Simulation summary

Task: estimate the r2SCAN+rVV10 result for a polar o-phase (Pca21) Hf0.5Zr0.5O2 (011) film with 8 layers of metal ions and vacuum on both sides (polar axis along c, alternating Hf/Zr layers, 3 F⁻ added to the positive face and 3 F substituted for O on the negative face per 1×2 cell (75 Å²)) (remark: not checked against measurements).
Answer: effective coordination number in cation layer 1 (counted from the polarization's positive face) 5.5, effective coordination number in cation layer 2 (counted from the polarization's positive face) 6.7, effective coordination number in cation layer 3 (counted from the polarization's positive face) 6.8, effective coordination number in cation layer 4 (counted from the polarization's positive face) 7.0, effective coordination number in cation layer 5 (counted from the polarization's positive face) 6.9 and effective coordination number in cation layer 6 (counted from the polarization's positive face) 6.6

Q: What does r2SCAN+rVV10 give for the reaction SiCl3CH3(g) → SiCl2CH3* + Cl* (dissociative adsorption) at two neighbouring top atoms (bare Si and bare Si) on otherwise H-covered 4H-SiC(0001) (0.98 nm² cell)?
A: The length of the new Si-Si bond in the product is 2.54 Å and the length of the new Cl-Si bond in the product is 2.07 Å.

Q: What does r2SCAN ΔSCF give for Ir on Hf's site in monoclinic HfO2 [P21/c] (charge -3, atom: O with 2 Hf at 1.98 to 2.10 Å and 1 Ir at 2.01 Å, 2.0 Å from the defect) (remark: such values missed their lab check)?
A: The core-level O 1s binding-energy shift (relative to the same site in the perfect crystal) is -0.68 eV, the core-level O 1s binding-energy shift (relative to the mean over O's sites in the perfect crystal) is -0.93 eV, the initial-state part of the O 1s shift (relative to the same site in the perfect crystal) is -0.48 eV and the final-state (screening) part of the O 1s shift (relative to the same site in the perfect crystal) is -0.20 eV.

Task: estimate the r2SCAN+rVV10 result for C replacing Ga (C_Ga) in gallium antimonide (remark: a lower state may be missing).
Answer: unpaired electrons (charge +1) 0.0, unpaired electrons (charge 0) 1 and local moment on the C atom (charge 0, in its PAW sphere) 0.14 μB

Task: estimate the r2SCAN+rVV10 result for HfCl4 adsorbed on a full inhibitor layer of dichlorodimethylsilane (bound by SiMe2Cl2 + H* → SiC2H6Cl* + HCl; 2.6 per nm²) on amorphous Si3N4 with 4.3×10¹⁴ cm⁻² NH2 and 4.3×10¹⁴ cm⁻² NH (1.16 nm² surface unit cell) (remark: one patch of a glass that a learned potential made; the slab has a lower form).
Answer: shortest distance from the molecule's Hf to an inhibitor's Cl 2.82 Å, height of the precursor's Hf above the undisturbed layer's top heavy atom 1.5 Å and net Bader charge of the adsorbed molecule -0.08 e

Q: What does r2SCAN + T-matrix and Boltzmann transport give for Sn replacing Ga (Sn_Ga) in gallium arsenide (q = +1, no scattering by free electrons or holes) (remark: this method missed its lab check on dopants that give free carriers; the defect's scattering is probably a little low)?
A: The threshold defect concentration (lowering the lattice thermal conductivity at 300 K by 10%) is 4.5e+19 cm⁻³ and the threshold defect concentration (lowering the lattice thermal conductivity at 300 K by 50%) is 7.3e+20 cm⁻³.

Q: What does DFT (r2SCAN) give for SnO2 (P42/mnm) with a substitutional bismuth concentration of 1.7×10²¹ cm⁻³ (6.25% of the tin positions) (periodic dopants in the neutral charge state, lattice vectors of the r2SCAN-relaxed undoped host) (remark: not checked against measurements)?
A: The mean linear lattice strain if the cell were freed is 0.541 %, the lattice strain along c if the cell were freed is 0.623 %, the lattice strain perpendicular to c if the cell were freed is 0.500 %, the linear lattice strain per dopant density is 3.14 Å³ and the computed change in the band gap from the dopants' lattice strain alone is -0.192 eV.

Q: What does r2SCAN-D4//PBE0-D3(BJ) give for the gas-phase reaction BCl2Br → BCl2 + Br (remark: not checked against measurements)?
A: The bond dissociation enthalpy at 298 K is 403.3 kJ/mol.

Task: estimate the r2SCAN+rVV10 result for a surface O atom (bonded to 3 Al, and to Al of the adsorbate; 0.2 Å below the adsorbate-free surface's top heavy atom; one of 3 alike) beside reacted AlMe2(OiPr) (split into C4H10AlO (on Al and O) and CH3 (on Al)) on clean α-Al2O3(0001) (adsorbed at a surface density of 0.73 × 10¹⁴ per cm²) (remark: other products may be lower).
Answer: shortest bond length O-Al 1.79 Å, longest bond length O-Al 1.97 Å and bond length O-Al (to the adsorbate) 1.92 Å

Task: estimate the r2SCAN+rVV10//rev-vdW-DF2 result for CH3OH* dissociation to CH2OH* and H* on the Ru(0001) surface with 1.9 preadsorbed EtCp ligands per nm² (1.59 nm² surface supercell) (remark: the same calculation in rev-vdW-DF2 missed its lab check on clean surfaces' barriers; any barrier to entering the layer is left out).
Answer: energy of the transition state relative to the gas-phase reactant 0.04 eV

Task: estimate the ωB97M-V//ωB97X-D3(BJ) result for the dissociation of gaseous ZnCl(OSiH3) into ZnCl and SiH3O (remark: not checked against measurements).
Answer: bond dissociation energy at 0 K 4.35 eV

Q: What does B2GP-PLYP-D3(BJ)//ωB97X-D3(BJ) give for the gas-phase dissociative ionization e⁻ + Zr(MeCp)2Me → Zr(MeCp)Me⁺ + MeCp + 2 e⁻ (remark: not checked against measurements)?
A: The thermochemical threshold energy at 0 K is 10.52 eV.